Calculated properties

[DFT-r2SCAN] tetragonal Al₂GeSe (I4̄2d): mean phonon frequency (Al) = 275 cm-1, mean phonon frequency (Ge) = 175 cm-1, mean phonon frequency (Se) = 145 cm-1
[DFT-r2SCAN] monoclinic Sr₂InHfO₆ (P2₁/c): mean on site force constant (Sr) = 85 N/m, mean on site force constant (In) = 240 N/m, mean on site force constant (Hf) = 217 N/m, mean on site force constant (O) = 143 N/m
[r2SCAN + spin-orbit coupling] trigonal ZnTiTeO₆ (P3̄1c), p-type conduction (remark: The holes are so heavy that they may hop rather than move in bands, which the calculation assumes): Seebeck coefficient at 300 K (doping 1e+18 per cm³) = 822 μV/K, Seebeck coefficient at 300 K (doping 1e+19 per cm³) = 623 μV/K, Seebeck coefficient at 300 K (doping 1e+20 per cm³) = 425 μV/K, Seebeck coefficient at 300 K (doping 1e+21 per cm³) = 224 μV/K
[r2SCAN+U] monoclinic FeAs₂O₆ (C2/m): isochoric specific heat at 298 K = 0.510 J/(g K)
[DFT-r2SCAN] K2NiF4-type Ca₂SiO₄, 600 K: lattice thermal conductivity = 7.9 W/(m K), isotopically pure lattice thermal conductivity = 7.9 W/(m K), lattice thermal conductivity in 100 nm grains = 6.5 W/(m K), lattice thermal diffusivity = 2.2 mm²/s, isochoric heat capacity = 3.58 MJ/(m³ K), heat capacity weighted anharmonic linewidth percent of frequency = 3.8
[DFT-r2SCAN] monoclinic ScGaAl₂S₆ (C2/c), 300 K: median free path (heat carriers) = 18 nm, median speed (heat carriers) = 3.5 km/s, median lifetime (heat carriers) = 4.7 ps
[DFT-r2SCAN] orthorhombic Ba₂Nb₂O₇ (Cmc2₁) (remark: signs depend on the cell's orientation): Pockels coefficient (r51) = -41.4 pm/V, Pockels coefficient (r33) = -16.0 pm/V, Pockels coefficient (r13) = -6.93 pm/V, Pockels coefficient (r23) = -3.35 pm/V, Pockels coefficient (r42) = -0.93 pm/V
[DFT-r2SCAN] orthorhombic Mg₂TiSiN₄ (Pmn2₁), 300 K: lattice thermal conductivity (a) = 54 W/(m K), lattice thermal conductivity (b) = 43 W/(m K), lattice thermal conductivity (c) = 55 W/(m K)
[DFT-HSE06] rhombohedral Mg₂AlCr₃S₈ (R3̄m): electronic permittivity = 6.18, refractive index = 2.49, birefringence = 0.117, reflectance below the gap = 0.182, electronic polarisability = 39.8 Å³ per formula unit
[DFT-r2SCAN] hexagonal YMgAg (P6̄2m): resistivity rise at 300 K = 0.35 % per K, resistivity at 77 K = 6.6 μΩ cm, resistivity of 8nm wire along best of three axes at 300 K = 28 μΩ cm, current weighted mean free path at 300 K = 5.3 nm, Drude lifetime at 300 K = 9.6 fs, electronic thermal conductivity by Wiedemann Franz at 300 K = 21 W/(m K)
[r2SCAN + spin-orbit coupling] MgCd2S3 (Cmc21), electrons: Seebeck coefficient at 300 K (doping 1e+18 per cm³) = -302 μV/K, Seebeck coefficient at 300 K (doping 1e+19 per cm³) = -127 μV/K, Seebeck coefficient at 300 K (doping 1e+20 per cm³) = -34 μV/K
[DFT-r2SCAN] Y3ScS6 (P21/m), at 600 K: cubic forces at classical thermal displacements percent of harmonic = 23, four phonon percent of heat carrying phonons scattering = 8, tunnelling percent of conductivity = 20
[DFT-r2SCAN] monoclinic Ag₃Mg₂PtO₆ (C2/m): rms displacement along one axis at 0 K (Ag) = 0.040 Å, rms displacement along one axis at 0 K (Mg) = 0.049 Å, rms displacement along one axis at 0 K (Pt) = 0.026 Å, rms displacement along one axis at 0 K (O) = 0.052 Å
[DFT-r2SCAN] triclinic Ca(PF₆)F (P1̄): rms displacement along one axis at 298 K (Ca) = 0.112 Å, rms displacement along one axis at 298 K (P) = 0.105 Å, rms displacement along one axis at 298 K (F) = 0.137 Å
[r2SCAN + spin-orbit coupling] trigonal YAgP₂S₆ (P3̄1c), p-type conduction: Seebeck coefficient at 300 K (doping 1e+18 per cm³) = 711 μV/K, Seebeck coefficient at 300 K (doping 1e+19 per cm³) = 513 μV/K, Seebeck coefficient at 300 K (doping 1e+20 per cm³) = 315 μV/K, Seebeck coefficient at 300 K (doping 1e+21 per cm³) = 126 μV/K
[DFT-HSE06] orthorhombic BiN₂F₅ (Immm): electronic permittivity = 2.08, refractive index = 1.44, birefringence = 0.034, reflectance below the gap = 0.033, electronic polarisability = 8.66 Å³ per formula unit